Calculated properties

According to harmonic transition-state theory on RPBE//rev-vdW-DF2, decomposition of adsorbed (CH3)2NNH2 to adsorbed N(CH3)2 and adsorbed NH2 on Ir(111) with 11.6 preadsorbed F atoms per nm² (slab cell with a surface area of 1.03 nm²) (remark: may be too fast, as any rise to the separated fragments isn't counted) has a log10 k_fwd (s⁻¹) at 200 °C of 5.7, a log10 k_fwd (s⁻¹) at 300 °C of 7.1 and a log10 k_fwd (s⁻¹) at 400 °C of 8.1.
At the harmonic transition-state theory on RPBE//rev-vdW-DF2 level, *CH3 + *O → *CH2 + *OH on Mo(111) shows a log₁₀(k_1/s⁻¹), forward step, per site with θ = 1 for each adsorbed reactant, T = 200 °C of 3.5, a log₁₀(k_1/s⁻¹), forward step, per site with θ = 1 for each adsorbed reactant, T = 300 °C of 5.1, a log₁₀(k_1/s⁻¹), forward step, per site with θ = 1 for each adsorbed reactant, T = 400 °C of 6.2 and a log10(k_rev/s⁻¹) at 300 °C, per site at unit coverages of 7.7.
At the harmonic transition-state theory on r2SCAN+rVV10//rev-vdW-DF2 level, TiCl4* + H* → TiCl3* + HCl* on Si-terminated C54-TiSi2(111) (remark: the same calculation in rev-vdW-DF2 missed its lab check on barriers) shows a log₁₀(k_1/s⁻¹), forward step, per site with θ = 1 for each adsorbed reactant, T = 200 °C of -0.5, a log₁₀(k_1/s⁻¹), forward step, per site with θ = 1 for each adsorbed reactant, T = 300 °C of 1.9, a log₁₀(k_1/s⁻¹), forward step, per site with θ = 1 for each adsorbed reactant, T = 400 °C of 3.6 and a log10(k_rev/s⁻¹) at 300 °C, per site at unit coverages of 9.2.
According to harmonic transition-state theory on rev-vdW-DF2, the reaction Al(iPr-amd)Cl2* → AlCl2* + iPr-amd* on Al-terminated θ-CuAl2(001) (iPr-amd: N,N'-diisopropylacetamidinate) (remark: this method missed its lab check on barriers) has a log10 k_fwd (s⁻¹) at 200 °C of 3.8, a log10 k_fwd (s⁻¹) at 300 °C of 5.6, a log10 k_fwd (s⁻¹) at 400 °C of 6.9, a log10(k_rev/s⁻¹) at 300 °C, per site at unit coverages of 2.5 and a log10 of the reactive sticking coefficient at 300 °C of -5.1.
According to harmonic transition-state theory on rev-vdW-DF2, the reaction Sc(Me-amd)2* + H* → Sc(Me-amd)* + HMe-amd* on Al/Sc-terminated Al3Sc(111) (HMe-amd: N,N'-dimethylacetamidine, Me-amd: N,N'-dimethylacetamidinate) (remark: this method missed its lab check on barriers) has a log₁₀(k_1/s⁻¹), forward step, per site with θ = 1 for each adsorbed reactant, T = 200 °C of -9.7, a log₁₀(k_1/s⁻¹), forward step, per site with θ = 1 for each adsorbed reactant, T = 300 °C of -5.8, a log₁₀(k_1/s⁻¹), forward step, per site with θ = 1 for each adsorbed reactant, T = 400 °C of -3.1 and a log10(k_rev/s⁻¹) at 300 °C, per site at unit coverages of 6.5.
According to harmonic transition-state theory on rev-vdW-DF2, the reaction NiCp(NO)* → Ni(cyclo[CCHCHCHCH])(NO)* + H* on Ni/Si-terminated NiSi(111) (remark: this method missed its lab check on barriers) has a log10 k_fwd (s⁻¹) at 200 °C of -2.9, a log10 k_fwd (s⁻¹) at 300 °C of -0.2, a log10 k_fwd (s⁻¹) at 400 °C of 1.8, a log10(k_rev/s⁻¹) at 300 °C, per site at unit coverages of -1.4 and a log10 of the reactive sticking coefficient at 300 °C of 0.0.
At the harmonic transition-state theory on r2SCAN+rVV10//rev-vdW-DF2 level, the reaction Ta(CH3)2Cl* → Ta(CH3)Cl* + CH3* on Al-terminated Al3Ta(110) (remark: the same calculation in rev-vdW-DF2 missed its lab check on barriers; the saddle is mainly another motion than the bond's breaking) shows a log10 k_fwd (s⁻¹) at 200 °C of 7.0, a log10 k_fwd (s⁻¹) at 300 °C of 8.2, a log10 k_fwd (s⁻¹) at 400 °C of 9.0 and a log10(k_rev/s⁻¹) at 300 °C, per site at unit coverages of 8.5.
At the harmonic transition-state theory on r2SCAN+rVV10//rev-vdW-DF2 level, the reaction CH3CNCH3* → CH3NCCH2* + H* on Si-terminated MnP-type RhSi(011) (axes b < a < c) (remark: the same calculation in rev-vdW-DF2 missed its lab check on barriers) shows a log10 k_fwd (s⁻¹) at 200 °C of 0.1, a log10 k_fwd (s⁻¹) at 300 °C of 2.2, a log10 k_fwd (s⁻¹) at 400 °C of 3.7 and a log10(k_rev/s⁻¹) at 300 °C, per site at unit coverages of 4.9.
At the harmonic transition-state theory on rev-vdW-DF2 level, the dissociation of MoOCl3* into MoCl3* and O* on Si-terminated hexagonal MoSi2(10-11) (remark: this method missed its lab check on barriers; the surface itself rearranges) shows a log10 k_fwd (s⁻¹) at 200 °C of 4.1, a log10 k_fwd (s⁻¹) at 300 °C of 5.6, a log10 k_fwd (s⁻¹) at 400 °C of 6.6, a log10(k_rev/s⁻¹) at 300 °C, per site at unit coverages of 4.2 and a log10 of the reactive sticking coefficient at 300 °C of 0.0.
At the harmonic transition-state theory on rev-vdW-DF2 level, the reaction Hf(N(CH3)2)2N* → Hf(N(CH3)2)N* + N(CH3)2* on Hf/N-terminated HfN(100) (remark: this method missed its lab check on barriers; the saddle has no imaginary mode on a rigid slab; the program warned about an electronic state) shows a log10 k_fwd (s⁻¹) at 200 °C of -1.6, a log10 k_fwd (s⁻¹) at 300 °C of 0.9 and a log10 k_fwd (s⁻¹) at 400 °C of 2.7.
According to harmonic transition-state theory on r2SCAN+rVV10//rev-vdW-DF2, the reaction Rh(CH2CHCHCH2)(Cp)* → Rh(CH2CHCHCH2)* + (Cp)* on Rh(211) (remark: the same calculation in rev-vdW-DF2 missed its lab check on barriers; no saddle, and the path may rise further; the slab's lower magnetic state isn't used) has a log10 k_fwd (s⁻¹) at 200 °C of 11.6, a log10 k_fwd (s⁻¹) at 300 °C of 11.9, a log10 k_fwd (s⁻¹) at 400 °C of 12.0, a log10(k_rev/s⁻¹) at 300 °C, per site at unit coverages of 1.9 and a log10 of the reactive sticking coefficient at 300 °C of 0.0.
At the harmonic transition-state theory on RPBE//rev-vdW-DF2 level, the reaction Ru(EtCp)(dmpd)* → Ru(cyclo[C(CHCH3)CHCHCHCH])(dmpd)* + H* on Ru(0001) (dmpd: 2,4-dimethylpentadienyl) (remark: an adsorbed state has a lower form, perhaps behind a barrier; the reactant is unbound in this method, so this means little) shows a log10 k_fwd (s⁻¹) at 200 °C of 7.6, a log10 k_fwd (s⁻¹) at 300 °C of 8.4 and a log10 k_fwd (s⁻¹) at 400 °C of 9.1.